Formula	Symmetry	System	Theory	Remark	Result
clean Ir(111)	-	band of the bend of CH bonded to two C and Ir (mixed with the bend of CH bonded to two C and Pt; the 2nd highest in wavenumber of 6 such; one mode per cell) at the reacting site after the step Pt(MeCp)Me3 → Pt(MeCp)Me2* + Me*, cell area 1.0 nm²	PBEsol	not checked against measurements; other bonds also changed, which the equation doesn't show; the product may have lower forms	IR intensity per cell from the dynamic dipole normal to the surface 0.2 km/mol
amorphous In-Ga-O with In:Ga = 1:5	-	Ga atom (bonded to 5 O; 3.95 Å from the defect) at an O vacancy holding one H (charge -1; as H on metal; the missing O was bonded to 1 In and 2 Ga; nearest metals Ga at 1.3 Å, Ga at 2.0 Å, In at 2.2 Å, Ga at 3.5 Å and Ga at 3.6 Å)	r2SCAN	such values missed their lab check; a learned potential made the glass; metals trap two of the electrons, and in HSE06 such forms are almost never as stable as charge +1	⁷¹Ga quadrupolar coupling constant C_Q 13.9 MHz; quadrupolar asymmetry parameter ηQ 0.65
Y3Al5O12 garnet	-	Ca at the Y position (Ca_Y)	r2SCAN with HSE06 band edges	a further charge may be stable; this method missed its lab check	maximum stable charge state, q_max 0.00 e; lowest charge state that is stable -1 e
hexagonal La2O3	P-3m1, #164	Si–vacancy complex (Si_La–V_O), charge 0, spin 1/2, on the O site with 4 La at a mean 2.39 Å, about Cs symmetry, nucleus: La with 7 O at 2.36 to 2.77 Å, 3.99 Å from the atom with the most spin, mean of 2 alike	r2SCAN on HSE06 geometries	this charge is never the stable one	net unpaired spin inside the atomic Voronoi polyhedron 0.002 electrons
W	Pm-3n, #223	A15 phase, pure shear stress on the (001) plane in the [110] direction	r2SCAN	not checked against measurements; approximate; only a few wavevectors were tested	σ_true at first loss of stability (by phonon softening) 21.3 GPa; engineering shear strain at which the crystal first becomes unstable 26.1 %
an As vacancy with added H near the interface of Al2O3 on Ga-terminated GaAs(001)	-	1.7 Å into the GaAs from interface 1, the upper cation-terminated (001) face of GaAs against Al2O3	r2SCAN	one site in one model; the passivant doesn't stay bonded at the defect; includes a wider rearrangement of the stack; its depth differs with its charge; the same calculation in HSE06 missed its lab check	+2/0 CTL relative to the GaAs VBM 0.10 eV
the reaction SiI2N(CH3)2* → N(CH3)2* + SiI2* on Si/Ti-terminated Ti5Si3(0001)	-	-	harmonic transition-state theory on rev-vdW-DF2	this method missed its lab check on barriers; the program warned about an electronic state	decadic logarithm of the forward rate coefficient in s⁻¹ at 200 °C 1.0; decadic logarithm of the forward rate coefficient in s⁻¹ at 300 °C 3.2; decadic logarithm of the forward rate coefficient in s⁻¹ at 400 °C 4.8; common logarithm of the rate constant of the back reaction in s⁻¹ per site, at 300 °C and unit coverages 0.5
layered hexagonal (held flat) Zn0.67Mg0.33O with Sn on 4.17% of the cation sites and compensating vacancies on 4.17% of the cation sites	-	stress-free, one quasi-random Zn28Mg16Sn2O48 cell	r2SCAN	not checked against measurements	a-axis lattice parameter 3.457 Å; c 4.373 Å